DFT results

Q: What does PBE+D3(BJ) give for HfPd2Te4Se2 in P3m1 (ε_biax = +1.6% in the (0001) plane)?
A: The strain perpendicular to the (0001) plane is -1.584 %.

Q: What does PBE give for ordered Sn0.25Si0.25Ge0.5 in R3m (ε_biax = +1% in the (0001) plane)?
A: The strain perpendicular to the (0001) plane is -0.393 %.

Q: What does PBEsol give for YLuO3 in P-3m1 (ε_biax = -0.5% in the (0001) plane)?
A: The strain perpendicular to the (0001) plane is 0.556 %.

Task: estimate the r²SCAN result for Sc2InAlO6 in R3 (+2% biaxial strain in the (0001) plane).
Answer: strain perpendicular to the (0001) plane -1.664 %